DFT results

Q: What does PBEsol give for the band of the antisymmetric Ru-O stretch of O bonded to three Ru (4 modes per cell) at the reacting site after the step O2 → O* + O* (O2 dissociates at its O-O bond) on bare Ru(0001) (1.0 nm² cell) (remark: not checked against measurements; the product may have lower forms)?
A: The infrared intensity (per cell, field normal to the surface) is 0.2 km/mol.

Q: What does PBEsol give for the band of the antisymmetric Si-Cl stretch of Cl bonded to Si (one mode per cell) at the reacting site after the step SiHCl3(g) → SiHCl2* + Cl* (at two bonded surface atoms (bare Si and bare Si)) on H/Si(110) (H-capped everywhere but the reacting site) (1.3 nm² cell) (remark: not checked against measurements; the product may have lower forms)?
A: The infrared intensity (per cell, field normal to the surface) is 0.6 km/mol.

Q: What does PBEsol give for the band of the bend of OH bonded to Si (mixed with the Si-O stretch of OH bonded to Si; 3 modes per cell) at the reacting site after the step O-H* + HfBr4 → O-HfBr3* + HBr on α-cristobalite SiO₂(101) with a single-silanol density of 4.9 nm⁻² (1.6 nm² cell) (remark: not checked against measurements; the product may have lower forms; less sure, as it couples to atoms that were held; rough, from few k-points)?
A: The infrared intensity (per cell, summed over both in-plane directions) is 630 km/mol.

Task: estimate the PBEsol result for the band of the Ge-H stretch of GeH3 bonded to Si (one mode per cell) at the reacting site after the step GeH4(g) → GeH3* + H* (at the two atoms of one dimer (bare Si and bare Si)) on clean Si0.25Ge0.75(001)-2×1 (2.5 nm² cell) (remark: not checked against measurements; the product may have lower forms; rough, from few k-points).
Answer: infrared intensity (per cell, summed over both in-plane directions) 62 km/mol

Task: estimate the PBEsol result for the band of the Al-O stretch of OH bonded to Al (the highest in wavenumber of 3 such; one mode per cell) on a-Al₂O₃ with 7.2 surface OH sites per nm² (1.1 nm² cell) (remark: not checked against measurements; one small patch, and a learned potential made the glass).
Answer: infrared intensity (per cell, field normal to the surface) 40 km/mol

Task: estimate the PBEsol result for the band of the umbrella of CH3 bonded to N (mixed with the antisymmetric deformation of CH3 bonded to Si; 2 modes per cell) at the reacting site after the step N-H* + SiMe2(NMe2)2 → N-SiMe2(NMe2)* + HNMe2 on β-Si3N4(0001) with 6.0 NH2 and 6.0 NH per nm² (1.5 nm² cell) (remark: not checked against measurements; the product may have lower forms; rough, from few k-points).
Answer: infrared intensity (per cell, summed over both in-plane directions) 3.4 km/mol

Q: What does PBEsol give for the band of the Si-Si stretch of SiH bonded to two Cl and Si (mixed with the motion of the slab's own bonds; symmetric Si-Cl stretch of Cl bonded to Si; one mode per cell) at the reacting site after the step SiH2Cl2(g) → SiHCl2* + H* (at the two atoms of one dimer (bare Si and bare Si)) on clean Si0.75Ge0.25(001)-2×1 (2.4 nm² cell) (remark: not checked against measurements; the product may have lower forms)?
A: The infrared intensity (per cell, field normal to the surface) is 4.6 km/mol.

Q: What does PBEsol give for the band of the wag of SiH2 bonded to Ge and Si (one mode per cell) at the reacting site after the step Si2H6(g) → Si2H5* + H* (at two bonded surface atoms (bare Ge and bare Ge)) on H/Ge(110) (H-capped everywhere but the reacting site) (1.4 nm² cell) (remark: not checked against measurements; the product may have lower forms)?
A: The infrared intensity (per cell, field normal to the surface) is 57 km/mol.

Task: estimate the rev-vdW-DF2 result for the band of the skeletal bend at C bonded to Mo and O (mixed with the skeletal bend at Mo bonded to five C and O; skeletal bend at O bonded to C and Hf; the 3rd highest in wavenumber of 3 such; 4 modes per cell) at the reacting site after the step Mo(CO)6 → Mo(CO)5* + CO on hydroxylated monoclinic HfO2(-111), with 2.3 terminal OH and 2.3 bridging OH per nm² (1.3 nm² cell) (remark: not checked against measurements; the product may have lower forms).
Answer: infrared intensity (per cell, field normal to the surface) 1.5 km/mol

Task: estimate the PBEsol result for the band of the bend of OH bonded to Mo and Zn (the lower in wavenumber of 2 such; one mode per cell) at the reacting site after the step O-H* + MoO2Cl2 → O-MoO2Cl* + HCl on hydroxylated wurtzite ZnO(0001), with 5.6 bridging OH per nm² (1.1 nm² cell) (remark: not checked against measurements; the slab has an unscreened polarization field; the product may have lower forms).
Answer: infrared intensity (per cell, field normal to the surface) 20 km/mol

Q: What does PBEsol give for the band of the antisymmetric deformation of CH3 bonded to C (2 modes per cell) at the reacting site after the step EtSH → SEt* + H* (EtSH dissociates at a bond to H) on bare Cu(111) surface (0.9 nm² cell) (remark: not checked against measurements; the product may have lower forms)?
A: The infrared intensity (per cell, field normal to the surface) is 8.6 km/mol.

Q: What does PBEsol give for the band of the Ga-O stretch of OH bonded to Ga (the higher in wavenumber of 2 such; one mode per cell) on a-InGaZnO₄ with 6.9 surface OH sites per nm² (1.2 nm² cell) (remark: not checked against measurements; one small patch, and a learned potential made the glass; rough, from few k-points)?
A: The infrared intensity (per cell, summed over both in-plane directions) is 100 km/mol.